First-principles data

HSE06 on r2SCAN+rVV10 geometries run on wurtzite Al0.67Sc0.33N with Lu on 12.5% of the cation sites, stress-free, one quasi-random Al26Sc16Lu6N48 cell, uniform polarization reversal through the layered hexagonal structure finished: theoretical band-gap energy (at the transition state) = 2.29 eV
HSE06 on r2SCAN+rVV10 geometries run on Al0.83Sc0.17N (wurtzite), Ga content 8.33% of cation sites, stress-free, one quasi-random Al36Sc8Ga4N48 cell, uniform polarization reversal through the layered hexagonal structure finished: theoretical band-gap energy (at the transition state) = 3.55 eV
HSE06 on r2SCAN+rVV10 geometries run on polar orthorhombic (Pca21) Hf0.5Zr0.5O2 with Mg on 3.12% of the cation sites and compensating vacancies on 1.56% of the O sites, (001) film at 0% biaxial strain, one quasi-random Zr16Hf15MgO63 cell (remark: not checked against measurements) finished: theoretical band-gap energy (counting any defect levels) = 5.25 eV
HSE06 on r2SCAN+rVV10 geometries run on Gd-doped polar orthorhombic ZrO2 (Pca2₁) with Gd on 6.25% of cation sites and charge-compensating vacancies on 1.56% of O sites, (001) film at +3% biaxial strain, one quasi-random Zr30Gd2O63 cell, uniform polarization reversal with oxygen crossing the cation planes, through Pbcm (remark: 4f levels left out) finished: theoretical band-gap energy (at the transition state) = 4.17 eV
HSE06 on r2SCAN+rVV10 geometries run on wurtzite GaN alloyed with Sc at 33.3% of cation sites, with Sc filling contiguous (0001) planes in turn, stress-free, Ga32Sc16N48 cell, uniform polarization reversal through the layered hexagonal structure finished: theoretical band-gap energy (at the transition state) = 2.79 eV
r²SCAN run on Al0.83Sc0.17N (wurtzite), Y content 12.5% of cation sites, stress-free, one quasi-random Al34Sc8Y6N48 cell (remark: the same calculation in HSE06 missed its lab check) finished: theoretical band-gap energy (counting any defect levels) = 3.70 eV
DFT-LDA run on TiO2 (anatase, 8 f.u. cell, 3 Sn in place of Ti), one quasi-random cell, stress-free, space group P2 (remark: not checked against measurements) finished: theoretical band-gap energy = 2.40 eV
HSE06 on r2SCAN+rVV10 geometries run on polar orthorhombic (Pca21) HfO2 with Ca on 6.25% of the cation sites and compensating vacancies on 3.12% of the O sites, stress-free, one quasi-random Hf30Ca2O62 cell, uniform polarization reversal with oxygen crossing the cation planes, through Pbcm finished: theoretical band-gap energy (at the transition state) = 4.94 eV
HSE06 on r2SCAN+rVV10 geometries run on perovskite SrTiO3 supercell of 8 formula units with 1 Ti replaced by Ga and 1 H added interstitially, lowest arrangement found, stress-free, space group Pm (remark: not checked against measurements; its symmetry isn't settled) finished: theoretical band-gap energy = 3.42 eV
HSE06 on r2SCAN+rVV10 geometries run on Gd-doped polar orthorhombic Hf0.5Zr0.5O2 (Pca2₁) with Gd on 6.25% of cation sites and charge-compensating vacancies on 1.56% of O sites, stress-free, one quasi-random Hf15Zr15Gd2O63 cell, uniform polarization reversal with oxygen crossing the cation planes, through Pbcm (remark: 4f levels left out) finished: theoretical band-gap energy (at the transition state) = 4.89 eV
HSE06 on r2SCAN+rVV10 geometries run on tetragonal (P42/nmc) phase of ZrO2 with cation-site Nb on 12.5% of cation sites and anion-site N on 6.25% of anion sites, stress-free, one quasi-random Zr28Nb4O60N4 cell (remark: not checked against measurements) finished: theoretical band-gap energy (counting any defect levels) = 4.30 eV
HSE06 on r2SCAN+rVV10 geometries run on planar-constrained hexagonal h-ZnO with 33.3% of the cations replaced by Mg, clamped to the wurtzite phase's (0001) plane at +2% biaxial strain, one quasi-random Zn32Mg16O48 cell (remark: this method missed its lab check) finished: theoretical band-gap energy (counting any defect levels) = 3.62 eV
r2SCAN+rVV10 run on Gd-doped polar orthorhombic HfO2 (Pca2₁) with Gd on 12.5% of cation sites and charge-compensating vacancies on 3.12% of O sites, (001) film at 0% biaxial strain, one quasi-random Hf28Gd4O62 cell (remark: not checked against measurements; 4f levels left out) finished: theoretical band-gap energy (counting any defect levels) = 4.25 eV
DD-PBE0 on r2SCAN+rVV10 geometries run on anatase TiO2 with 7 Sn for Ti in 8 formula units, one quasi-random cell, stress-free, space group P-42m (remark: not checked against measurements) finished: theoretical band-gap energy = 4.26 eV
HSE06 on r2SCAN+rVV10 geometries run on a 4-layer stack of MoS2 in AbA CaC BcB CbC stacking, sites lettered from the bottom, anions in capitals (remark: not checked against measurements) finished: theoretical band-gap energy = 1.52 eV
DD-PBE0 on r2SCAN+rVV10 geometries run on perovskite CaTiO3 with 2 Ta for Ti and 1 Ca vacancy in 8 formula units, lowest arrangement found, stress-free, space group P1 (remark: not checked against measurements) finished: theoretical band-gap energy = 4.03 eV
GGA-PBEsol run on zinc blende ZnO with Mg on 25% of the cation sites, stress-free, one quasi-random Zn36Mg12O48 cell (remark: the same calculation in HSE06 missed its lab check) finished: theoretical band-gap energy (counting any defect levels) = 1.18 eV
HSE06 on r2SCAN+rVV10 geometries run on perovskite CaTiO3, (001) film clamped to the lattice of LaNiO3, space group P21/m (remark: not checked against measurements) finished: theoretical band-gap energy = 3.97 eV
HSE06 on r2SCAN+rVV10 geometries run on antiparallel bilayer PtSe2 with AbC AcB stacking, under a vertical pressure of 2 GPa, sites lettered from the bottom, anions in capitals (remark: not checked against measurements) finished: theoretical band-gap energy = 1.01 eV
DD-PBE0 on r2SCAN+rVV10 geometries run on rutile-phase TiO2 with 3 scandium substituted for titanium and 1 interstitial scandium for every 12 formula units, lowest arrangement found, stress-free, space group P1 (remark: not checked against measurements; the rutile cell can't hold a distortion that may lower it) finished: theoretical band-gap energy = 3.89 eV
HSE06 on r2SCAN+rVV10 geometries run on Ti-substituted Pca2₁ ZrO2, 6.25% of cation sites, (111) film at 0% biaxial strain, one quasi-random Zr30Ti2O64 cell, lowest unconstrained path found for polarization reversal in 32 formula units finished: theoretical band-gap energy (at the transition state) = 4.97 eV
HSE06 on r2SCAN+rVV10 geometries run on Al0.75Sc0.25N (wurtzite), Y content 16.7% of cation sites, (0001) film at -2% biaxial strain, one quasi-random Al28Sc12Y8N48 cell, uniform polarization reversal through the layered hexagonal structure finished: theoretical band-gap energy (at the transition state) = 2.37 eV
r2SCAN+rVV10 run on calcium and vanadium co-doped AlN, hexagonal BN-like polymorph with planarity enforced, 8.33% and 4.17% of cation sites respectively, stress-free, one quasi-random Al42Ca4V2N48 cell (remark: the same calculation in HSE06 missed its lab check) finished: theoretical band-gap energy (counting any defect levels) = 0.76 eV
r2SCAN+rVV10 run on 180-degree domain wall lying in (100) in ferroelectric Pca21 ZrO2, with the tetragonal pattern reversed and the polar layers in register, strained across the polar axis by 0% along a and +1.5% along b (remark: not checked against measurements) finished: theoretical band-gap energy (of a single domain, on the supercell's k-mesh) = 4.39 eV, theoretical band-gap energy (with the walls, on the supercell's k-mesh) = 4.12 eV, ΔEv (relative to single domain) = 0.18 eV, conduction band minimum relative to that of a single domain = -0.09 eV